Computed values

Formula; Symmetry; Method; Remark; Photon energy at which the direct absorption coefficient reaches 1 μm⁻¹ [eV]; Calculated blueshift of the absorption onset from the bandgap [eV]; Photon energy at which the direct absorption coefficient reaches 10 μm⁻¹ [eV]; α at 589 nm (direct transitions only) [per μm]; Limiting efficiency of a 0.5-micrometre-thick solar cell based on the direct absorption spectrum [%]
trigonal RbHo(SeO4)2; No. 147; r²SCAN shifted to the HSE06 gap; 4f levels left out; 6.74; 0.58; 7.14; 0.00; 0.0
AgB2AsO6; C2/c; r²SCAN+rVV10 shifted to the HSE06 gap; -; 3.88; 0.46; 6.21; 0.00; 0.5
monoclinic NiPO4; No. 14; r²SCAN+U shifted to the HSE06 gap; -; 3.08; 0.05; 3.17; 0.00; 3.7
RbNi4(PO4)3; Pnnm; r²SCAN+U shifted to the HSE06 gap; -; 5.00; 0.41; 5.47; 0.00; 0.0
rhombohedral Pb3(PO4)2; -; r²SCAN shifted to the HSE06 gap+SOC; -; 4.30; 0.19; 5.02; 0.00; 0.0
triclinic FeAsO4; No. 2; r²SCAN+U shifted to the HSE06 gap; -; 4.25; 0.03; 4.45; 0.00; 0.0
orthorhombic KIn(SeO3)2; No. 62; r²SCAN shifted to the HSE06 gap; -; 5.28; 0.48; 5.62; 0.00; 0.0
triclinic MnTiO3; No. 2; r²SCAN+U shifted to the HSE06 gap; -; 3.14; 0.09; 3.46; 0.00; 3.1
monoclinic Ca2Pd3O8; No. 12; r²SCAN shifted to the HSE06 gap; -; 3.04; 0.22; 3.33; 0.00; 4.0
orthorhombic KH2SI; No. 51; r²SCAN+rVV10 shifted to the HSE06 gap; -; 5.04; 0.07; 5.68; 0.00; 0.0
triclinic C26H28N6O4S2; No. 2; r²SCAN+rVV10 shifted to the HSE06 gap; -; 3.82; 0.03; 3.94; 0.00; 0.2
Cs2GeOSeS; C2/m; r²SCAN+rVV10 shifted to the HSE06 gap; -; 3.91; 0.30; 4.37; 0.00; 0.1
BaSr2MnCl8; P2/m; r²SCAN+U+rVV10 shifted to the HSE06 gap; -; 6.05; 0.70; 6.71; 0.00; 0.0
monoclinic C4H8O2S2; No. 14; r²SCAN+rVV10 shifted to the HSE06 gap; -; 5.94; 0.24; 6.26; 0.00; 0.0
tetragonal FeIn(AsO4)2; No. 119; r²SCAN+U shifted to the HSE06 gap; -; 4.03; 0.13; 4.14; 0.00; 0.0
apatite-type Eu5(PO4)3Cl; -; r²SCAN shifted to the HSE06 gap; -; 3.31; 0.34; 3.59; 0.00; 2.2
Ca5Mn4O9; Cm; r²SCAN+U shifted to the HSE06 gap; -; 4.48; 0.60; 5.47; 0.00; 0.0
C17H13BrN4O2S; P-1; r²SCAN+rVV10 shifted to the HSE06 gap; -; 3.48; 0.01; 3.51; 0.00; 1.4
monoclinic Cs3Pu(PO4)2; No. 12; r²SCAN shifted to the HSE06 gap; -; 4.15; 0.36; 6.45; 0.00; 0.0
monoclinic C10H8Br2N2Zn; No. 15; r²SCAN+rVV10 shifted to the HSE06 gap; -; 3.91; 0.33; 4.00; 0.00; 0.4
Ba2Y2Zn8O13; Cm; r²SCAN shifted to the HSE06 gap; -; 3.31; 0.10; 4.76; 0.00; 2.2
monoclinic K3DyAs2S8; No. 15; r²SCAN+rVV10 shifted to the HSE06 gap; 4f levels left out; 3.16; 0.39; 3.61; 0.00; 2.8
triclinic Rb2IClF6; No. 1; r²SCAN shifted to the HSE06 gap; -; 4.70; 0.02; 4.74; 0.00; 0.0
C9H19O5P; P-1; r²SCAN+rVV10 shifted to the HSE06 gap; -; 6.97; 0.47; 8.37; 0.00; 0.0
RbLiScF5; C2/c; r²SCAN shifted to the HSE06 gap; -; 9.20; 0.10; 9.37; 0.00; 0.0
orthorhombic NaAl(CO3)(OH)2; No. 74; r²SCAN shifted to the HSE06 gap; -; 7.84; 0.78; 8.03; 0.00; 0.0
InSBr; P3m1; r²SCAN+rVV10 shifted to the HSE06 gap; -; 3.39; 0.12; 3.88; 0.00; 1.8
tetragonal Fr3PaF8; No. 139; r²SCAN shifted to the HSE06 gap+SOC; -; 6.43; 0.02; 6.61; 0.00; 0.0
monoclinic LiCaAlN2; No. 14; r²SCAN shifted to the HSE06 gap; -; 4.35; 0.33; 4.63; 0.00; 0.0
monoclinic CdMn2SnCl8; No. 10; r²SCAN+U+rVV10 shifted to the HSE06 gap; -; 3.93; 0.26; 4.18; 0.00; 0.1
orthorhombic TlYZnS3; No. 63; r²SCAN shifted to the HSE06 gap; -; 3.41; 0.25; 3.93; 0.00; 1.6
triclinic CaAg2ZnF8; No. 2; r²SCAN shifted to the HSE06 gap; -; 2.90; 0.04; 3.06; 0.00; 5.7